Computed values

When O6PSbSc2 (No. 160) is calculated with r2SCAN, the polycrystalline transverse sound velocity is 2.843 km/s and the θ_D from the mean sound velocity is 389.0 K. When AlAsInSb (No. 156) is calculated with r2SCAN, the polycrystalline transverse sound velocity is 2.478 km/s and the θ_D from the mean sound velocity is 267.7 K. When Al4As3InP2 (No. 119) is calculated with PBEsol, the polycrystalline transverse sound velocity is 3.208 km/s and the θ_D from the mean sound velocity is 375.3 K. When Ba2GeMg6Si2 (No. 44) is calculated with PET-OMat-S (machine-learned potential), the polycrystalline transverse sound velocity is 3.070 km/s and the θ_D from the mean sound velocity is 339.5 K. When La4PdPt3Si4 (No. 1) (P1 site ordering) is calculated with PET-OMat-S (machine-learned potential), the polycrystalline transverse sound velocity is 1.764 km/s and the θ_D from the mean sound velocity is 210.2 K. We ran MACE-MPA-0 (machine-learned potential) on Cu2CdGeTe4 (P1) and found that its polycrystalline transverse sound velocity is 1.424 km/s and its θ_D from the mean sound velocity is 153.6 K. When Ag2Ni5 (I4/mmm) is calculated with PBEsol, the polycrystalline transverse sound velocity is 2.504 km/s and the θ_D from the mean sound velocity is 364.1 K. We ran r2SCAN on CdCrPt2 (No. 123) (in the CrPt2Ag lattice) and found that its polycrystalline transverse sound velocity is 2.270 km/s and its θ_D from the mean sound velocity is 305.7 K. When CCrGaV (No. 156) (33% unlike-species pairs, P3m1 ordering) is calculated with MACE-MPA-0 (machine-learned potential), the polycrystalline transverse sound velocity is 3.697 km/s and the θ_D from the mean sound velocity is 541.4 K. We ran r2SCAN on Co8W (No. 139) and found that its polycrystalline transverse sound velocity is 2.919 km/s and its θ_D from the mean sound velocity is 431.2 K. We ran GFN1-xTB (tight binding) on Al3As7Ga4 (No. 1) and found that its polycrystalline transverse sound velocity is 2.516 km/s and its θ_D from the mean sound velocity is 294.1 K. We ran PBEsol on CrFe5Tl2 (No. 139) and found that its polycrystalline transverse sound velocity is 2.208 km/s and its θ_D from the mean sound velocity is 306.9 K.